r2SCAN meta-GGA predicts that VMoNiIr (space group Pmmm, no. 47) has a principal EFG component Vzz at the Ir site of -6.61 ×10²¹ V/m², a quadrupole asymmetry parameter for iridium of 1, an unsigned quadrupole coupling constant (QCC) of Ir of 130 MHz and a maximum iridium nuclear quadrupole resonance (NQR) frequency of 75.3 MHz.
r2SCAN meta-GGA gives Rb₂Hg₃ZnF₁₂ (space group R3̄m, no. 166) a principal EFG component Vzz at the Hg site of -7.80 ×10²¹ V/m² and a quadrupole asymmetry parameter for mercury of 0.17.
r2SCAN meta-GGA predicts that AuPO₄ (space group I4̄, no. 82) has a principal EFG component Vzz at the Au site of -4.13 ×10²¹ V/m², a quadrupole asymmetry parameter for gold of 0.00, an unsigned quadrupole coupling constant (QCC) of Au of 54.7 MHz and a maximum gold nuclear quadrupole resonance (NQR) frequency of 27.3 MHz.
r2SCAN meta-GGA gives Y₂Ir₂Ag (space group Immm, no. 71) a principal EFG component Vzz at the Ir site of 20.6 ×10²¹ V/m², a quadrupole asymmetry parameter for iridium of 0.90, an unsigned quadrupole coupling constant (QCC) of Ir of 407 MHz and a maximum iridium nuclear quadrupole resonance (NQR) frequency of 229 MHz.
r2SCAN meta-GGA gives La₂YPt (space group Pnma, no. 62) a principal EFG component Vzz at the La site of -6.54 ×10²¹ V/m², a quadrupole asymmetry parameter for lanthanum of 0.54, an unsigned quadrupole coupling constant (QCC) of La of 32.6 MHz, a maximum lanthanum nuclear quadrupole resonance (NQR) frequency of 6.77 MHz, a principal EFG component Vzz at the Y site of -7.90 ×10²¹ V/m² and a quadrupole asymmetry parameter for yttrium of 0.06.
r²SCAN+rVV10 predicts that MgHg₂Se₃ (space group Imm2, no. 44) has a principal EFG component Vzz at the Hg site of -0.81 ×10²¹ V/m² and a quadrupole asymmetry parameter for mercury of 0.54.
r2SCAN meta-GGA gives Hf₆MnPt₂ (space group Amm2, no. 38) a principal EFG component Vzz at the Pt site of -28.9 ×10²¹ V/m² and a quadrupole asymmetry parameter for platinum of 0.91.
r2SCAN meta-GGA gives CaZrPt (space group P4/nmm) a principal EFG component Vzz at the Pt site of -16.7 ×10²¹ V/m² and a quadrupole asymmetry parameter for platinum of 0.00.
r2SCAN meta-GGA predicts that BaPtSi (space group P2₁/c, no. 14) has a principal EFG component Vzz at the Pt site of 37.6 ×10²¹ V/m² and a quadrupole asymmetry parameter for platinum of 0.26.
r²SCAN+rVV10 predicts that RbPuAu₂Sb₂ (space group P3̄m1, no. 164) has a principal EFG component Vzz at the Au site of 37.2 ×10²¹ V/m² and a quadrupole asymmetry parameter for gold of 0.02.
r²SCAN+rVV10 gives C₁₄H₁₅F₆IrO (space group P1̄, no. 2) a principal EFG component Vzz at the Ir site of -21.0 ×10²¹ V/m², a quadrupole asymmetry parameter for iridium of 0.18, an unsigned quadrupole coupling constant (QCC) of Ir of 415 MHz, a maximum iridium nuclear quadrupole resonance (NQR) frequency of 209 MHz, a principal EFG component Vzz at the O site of 1.27 ×10²¹ V/m² and a quadrupole asymmetry parameter for oxygen of 0.84.
r2SCAN meta-GGA gives Y₄Al (space group I4/m, no. 87) a principal EFG component Vzz at the Y site of 0.91 ×10²¹ V/m², a quadrupole asymmetry parameter for yttrium of 0.79, a principal EFG component Vzz at the Al site of 0.44 ×10²¹ V/m², an unsigned quadrupole coupling constant (QCC) of Al of 1.56 MHz and a maximum aluminum nuclear quadrupole resonance (NQR) frequency of 0.467 MHz.
r2SCAN meta-GGA gives Hf₂TiNiIr₂Al₃ (space group Amm2, no. 38) a principal EFG component Vzz at the Hf site of 18.2 ×10²¹ V/m², a quadrupole asymmetry parameter for hafnium of 0.28, an unsigned quadrupole coupling constant (QCC) of Hf of 1485 MHz and a maximum hafnium nuclear quadrupole resonance (NQR) frequency of 316 MHz.
r2SCAN meta-GGA gives Sc₃PtIn₃Sn₂ (space group P6̄2m, no. 189) a principal EFG component Vzz at the Pt site of -0.18 ×10²¹ V/m² and a quadrupole asymmetry parameter for platinum of 0.00.
r2SCAN meta-GGA gives IrGe₁₃Si₁₇P (space group Pm, no. 6) a principal EFG component Vzz at the Ir site of -33.7 ×10²¹ V/m², a quadrupole asymmetry parameter for iridium of 0.92, an unsigned quadrupole coupling constant (QCC) of Ir of 665 MHz and a maximum iridium nuclear quadrupole resonance (NQR) frequency of 376 MHz.
r²SCAN+rVV10 predicts that CsHgBr₃ (space group P3₁21, no. 152) has a principal EFG component Vzz at the Hg site of -32.2 ×10²¹ V/m² and a quadrupole asymmetry parameter for mercury of 0.17.
r2SCAN meta-GGA predicts that Y₃Au₂Ga (space group P4/mmm, no. 123) has a principal EFG component Vzz at the Au site of 1.71 ×10²¹ V/m², a quadrupole asymmetry parameter for gold of 0.00, an unsigned quadrupole coupling constant (QCC) of Au of 22.6 MHz and a maximum gold nuclear quadrupole resonance (NQR) frequency of 11.3 MHz.
r2SCAN meta-GGA predicts that SrIrSi₃ (space group I4mm, no. 107) has a principal EFG component Vzz at the Ir site of -5.41 ×10²¹ V/m² and a quadrupole asymmetry parameter for iridium of 0.00.
r2SCAN meta-GGA predicts that Ba₆PtCu (space group R3̄, no. 148) has a principal EFG component Vzz at the Ba site of -7.23 ×10²¹ V/m², a quadrupole asymmetry parameter for barium of 0.34, an unsigned quadrupole coupling constant (QCC) of Ba of 41.3 MHz, a maximum barium nuclear quadrupole resonance (NQR) frequency of 21.0 MHz, a principal EFG component Vzz at the Pt site of 1.25 ×10²¹ V/m² and a quadrupole asymmetry parameter for platinum of 0.00.
r2SCAN meta-GGA predicts that MgIrB₄ (space group Pbam, no. 55) has a principal EFG component Vzz at the Ir site of 8.46 ×10²¹ V/m² and a quadrupole asymmetry parameter for iridium of 0.35.
r²SCAN+rVV10 predicts that La8IrSe4S3 (space group R-3m) has a principal EFG component Vzz at the Ir site of 4.33 ×10²¹ V/m², a quadrupole asymmetry parameter for iridium of 0.00, an unsigned quadrupole coupling constant (QCC) of Ir of 85.3 MHz and a maximum iridium nuclear quadrupole resonance (NQR) frequency of 42.7 MHz.
r²SCAN+rVV10 gives Sr₂CaPt (space group Cmcm, no. 63) a principal EFG component Vzz at the Pt site of 8.60 ×10²¹ V/m² and a quadrupole asymmetry parameter for platinum of 0.94.
r2SCAN meta-GGA predicts that Ni8Rh6Pt (space group P-1) has a principal EFG component Vzz at the Pt site of 5.61 ×10²¹ V/m² and a quadrupole asymmetry parameter for platinum of 0.31.
r2SCAN meta-GGA gives Hf₂RhAu (space group P4/mmm, no. 123) a principal EFG component Vzz at the Au site of -2.60 ×10²¹ V/m², a quadrupole asymmetry parameter for gold of 0.00, an unsigned quadrupole coupling constant (QCC) of Au of 34.4 MHz and a maximum gold nuclear quadrupole resonance (NQR) frequency of 17.2 MHz.